Simulation summary

ordered Mg0.25Cd0.5Zn0.25Te0.9375Se0.0625 in P1
functional: HSEsol
formation energy from the elements: -0.7 eV atom⁻¹

PdSiS3 in C2/m, (20-1)-oriented surface
functional: r²SCAN+rVV10
γ_surf: 0.2 J/m^2

FeGa in R-3m, interstitial O
functional: DFT-r2SCAN
binding energy Eb of one inserted O atom: 1.18 eV
relaxation volume Ω_rel of an interstitial oxygen atom: 8.9 Å3
total magnetic moment of the cell with one extra O atom relative to the pristine cell: 0.40 μB

Ti4CO5 in C2/m, (001)-oriented surface
functional: DFT-r2SCAN
meta-GGA (r2SCAN) adsorption energy for *H: -0.52 eV

Zr5Al6 in Cmmm
functional: DFT-r2SCAN
magnetic moment: 0.0 Bohr magnetons per atom

KInSe2 in I-42d
functional: DFT-r2SCAN
formation energy from the elements: -1.1 eV atom⁻¹

PrTh3As4 in Cmmm
functional: r²SCAN+rVV10
mean atomic volume: 27 Å3/atom

BiSb3S6 in Pmc21, (010)-oriented surface
functional: r²SCAN+rVV10
semilocal IP: 6.27 eV
electron affinity (semilocal DFT): 4.85 eV

Si2Te in P-1
functional: r²SCAN+D4
magnetic moment: 0.0 Bohr magnetons per atom

C3H4O2N2 in C2/c
functional: DFT-HSE06
calculated minimum direct band gap: 5.56 eV

V5Al2C3 in R-3m, (01-12)-oriented surface
functional: DFT-r2SCAN
γ_surf: 2.2 J/m^2

praseodymium monosilicide in Pnma, (210)-oriented surface
functional: DFT-r2SCAN
γ_surf: 1.0 J/m^2

Ti5SiSb2 in I4/mcm
functional: r²SCAN+rVV10
ρ: 6.20 g cm⁻³
ΔE vs. competing phases: -43 meV per atom
E_coh: 5.10 eV atom⁻¹
DOS at EF: 0.79 per eV per atom

Zr3Ti2Si3 in P63/mcm, (11-22)-oriented surface
functional: DFT-PBEsol
γ_surf: 2.2 J/m^2

Tl4SiS4 in Cc
functional: r²SCAN+rVV10
bulk modulus B: 23 GPa

wurtzite-stannite copper cadmium germanium sulfide in Pmn21
functional: DFT-r2SCAN
formation energy from the elements: -0.5 eV atom⁻¹